[DFT-r2SCAN] Li2CaGe (Fm-3m) (remark: doubtful: the gap is so narrow that the bands may be crossed or inverted): calculated smallest direct gap = 0.210 eV
[r²SCAN+D3(BJ)] monoclinic HfSTe (P2_1/m), V(Hf)^{0}, vs. pure elements, 24 atoms/cell: formation energy = 5.24 eV
[HISS] monoclinic TiTa3C3Si (Cm): density of states within about 0.4 eV of the Fermi level = 0.243 states/eV per atom
[HISS] tetragonal CuYBC (P4/nmm), (100) facet, 8.9 Å thick film: density of states within about 0.2 eV of the Fermi level = 0.246 states/eV per atom
[DFT-r2SCAN] monoclinic SnZn3Si2O9 (C2): energy of mixing from ZnSiO3 and ZnSnO3 in the Amm2 structure = -7.849 meV/atom
[mBEEF] rhombohedral Sn2Ca (R-3m): density of states within about 0.2 eV of the Fermi level = 0.170 states/eV per atom, mean Fermi velocity = 4.216 10⁵ m/s
[DFT-PBEsol] rhombohedral Al2Co3Mo3 (R32), (10-10) facet, 8.0 Å thick film: surface energy = 2.48 J/m2
[BEEF-vdW] TaMo6 (R-3m): density of states within about 0.2 eV of the Fermi level = 0.522 states/eV per atom
[DFT-PBEsol] orthorhombic Y3GeTe2 (Immm) (remark: without LO-TO splitting): highest zone-center phonon = 208 cm-1
[DFT-r2SCAN] orthorhombic SnCuScS3 (Cmc2_1), V(Sn)^{0}, vs. pure elements, 36 atoms/cell: formation energy = 1.05 eV
[DFT-r2SCAN] monoclinic Zn2MgRb2Se4 (C2/m), (010) facet, 6.0 Å thick film: surface energy = 0.52 J/m2
[MGGAC] cubic Pt4LuY3Li4Ge4 (P-43m): electron effective mass = 0.41 m_e
[DFT-PBEsol] tetragonal Ga4Zn2Rh8MgLi (I4/mmm): calculated band gap = 0.00 eV
[r²SCAN+SOC] orthorhombic PtRhCa6 (Amm2), V(Ca)^{0} (site 2 of 4), calculated in a cell of 24 atoms: density of states within about 0.4 eV of the Fermi level = 0.559 states/eV per atom
[HSE12s] antiperovskite ZnNi3C, Si(C), substituted fraction x = 1/8: density of states within about 0.4 eV of the Fermi level = 0.337 states/eV per atom
[DFT (LDA)] triclinic W2Ta2S7Te (P1): density of states within about 0.4 eV of the Fermi level = 0.466 states/eV per atom
[PET-OMat-S (machine-learned potential)] hexagonal Ga4SbP3 (P6_3mc): formation energy = -0.31 eV/atom
[vdW-DF-C09] FePd3Cu (Cmcm): calculated band gap = 0.00 eV
[DFT-PBEsol] hexagonal AlZn2Y3Mg3 (P-62m), (10-10) facet, 13.1 Å thick film: density of states within about 0.2 eV of the Fermi level = 0.887 states/eV per atom
[B1WC] monoclinic GaIn5P4Sb2 (Cm): calculated widest gap near the Fermi level = 0.287 eV, calculated gap between filled and empty levels = 0.287 eV
[DFT-PBEsol] orthorhombic Rb4FrH5 (Immm), (100) facet, 8.5 Å thick film: surface energy = 0.25 J/m2
[HSE12] Hf3Ti2C2N3 (Imm2): calculated band gap = 0.00 eV
[DFT-PBEsol] tetragonal GaNaO2 (I-42d), (110) facet, 3.7 Å thick film: ionization potential = 5.49 eV
[DFT-HSE06] YRhBi2 (P4/nmm), neutral Y vacancy, 32-atom cell, from the pure elements (remark: doubtful: it includes the strain energy of another functional's geometry): formation energy = 3.12 eV
[DFT-r2SCAN] Ca2Pt3CuAl4 (P-4m2), neutral Ca-on-Pt antisite (4-fold site), 30-atom cell, from the pure elements: formation energy = 3.86 eV
[DFT-HSE06] ScAgH4Cr2O10 (P-1), Mo substituting for Cr, 1 in 6: calculated widest gap near the Fermi level = 3.464 eV, calculated gap between filled and empty levels = 3.464 eV
[DFT-r2SCAN] monoclinic PdGeBi (C2/m), (100) facet, 13.1 Å thick film: surface energy = 0.50 J/m2
[DFT-PBEsol] CaPd4In2 (I4/mcm), (101) surface, 11.6 Å film: surface energy = 1.26 J/m2
[DFT-r2SCAN] tetragonal CaRbCsCl4 (I4mm), (100) facet, 13.3 Å thick film: ionization potential = 6.37 eV
[DFT-PBEsol] tetragonal Sn3AgAu4Sr2 (P-4m2), V(Au)^{0} (site 2 of 3), vs. pure elements, 30 atoms/cell: formation energy = 0.76 eV
[DFT-r2SCAN] monoclinic CuBaSi2P3 (P2_1/m), Ni(Cu), substituted fraction x = 1/6: lattice constant a = 4.513 Å, lattice constant b = 10.20 Å, lattice constant c = 6.943 Å, change in volume per atom = -1.277 %
[DFT-r2SCAN] Ti6Rh7Al16 (Fm-3m), Co substituting for Rh (site 1 of 2), 1 in 7: substitution energy = 1.40 eV